Simulation summary

According to r2SCAN+D3(BJ), SiSe [Cmc2₁, No. 36] has a calculated band gap of 0.6 eV. When undoped In2Te3 (sphalerite, high-temperature, F-43m) is measured, the band gap is 1.0 eV (298 K, approximate). At the hybrid DFT (HSE06) level, the Sb_Te defect (3-fold site) in In₂Te₃ [Cm, No. 8] (1-in-21 replacement) (remark: doubtful: a missing or small moment may come from starting with too little spin, or none) shows a calculated widest gap near the Fermi level of 0.945 eV. According to DFT-PBEsol, TaNiPt [Pmmn, No. 59] has a volume of 14 Å³ per atom. At the DFT-PBEsol level, Fe₂Sn₁₃ [P1̄, No. 2] shows a lowest optical phonon at the zone centre (negative if imaginary) of 31.09 cm⁻¹. According to DFT-PBEsol, Ni₂Pd₄AgBi [P4/mmm, No. 123] has a Poisson's ratio (Hill average) of 0.376, a longitudinal speed of sound in a polycrystal of 4.359 km/s, a transverse speed of sound in a polycrystal of 1.945 km/s and an elastic Debye temperature of 265.5 K. According to N12, Rb2KTaNb2O9 [P3m1] has a mean electron mass of 0.89 electron masses. According to hybrid DFT (HSE06), YTiIr2Al [I-4m2] has a density of states within about 0.4 eV of the Fermi level of 0.529 states/eV per atom. At the HISS level, a (001)-oriented BaCdS₂ surface [Pnma, No. 62] (t_film = 20.7 Å) (remark: doubtful: it includes the strain energy of another functional's geometry) shows a surface energy of 0.5 J/m². As measured, ZnSe (stilleite, F-43m) has a formation enthalpy of -163 kJ/mol. At the hybrid DFT (HSE06) level, ZnSe [R3m] shows an energy of formation of -0.9 eV per atom. According to HSE12, a (100)-oriented NaNiO₂ surface [Pmmn, No. 59] (t_film = 4.2 Å) has a net moment of 0.6 μB per atom. At the PBEsol+DMFT level, TaWV2S8 [P-6m2] shows a largest lasting moment of a d shell in the paramagnet of 0.563 μB and a largest instantaneous moment of a d shell of 1.837 μB. At the DFT-PBEsol level, the K_Ta defect in M-type GdTaO₄ [C2/c, No. 15] (1-in-8 replacement) shows a net spin moment of the cell of 52 μB and a largest spin moment on one atom of 6.863 μB.